Simulation summary

AgCoSi₂ (Pmc2₁, no. 26) ((100)-plane biaxial strain: -2%) was studied in DFT (PBEsol), where its unit-cell edge length a equals 3.450 Å, its unit-cell parameter b equals 5.971 Å, its cell length c equals 5.268 Å, its mass density equals 6.824 g/cm^3, its average nearest-neighbor distance ⟨dNN⟩ equals 2.305 Å and its shortest Co nearest-neighbour distance equals 2.233 Å. Experimentally, NbMnO4 (rutile, P42/mnm) has a density of 5.02 g/cm³ (293 K, pycnometry). Within DFT (PBE), NbMnO₄ (I4̄m2, no. 119) is found to have a unit-cell edge length a of 3.925 Å, a cell length c of 9.623 Å, a mass density of 4.746 g/cm^3 and an average nearest-neighbor distance ⟨dNN⟩ of 1.998 Å.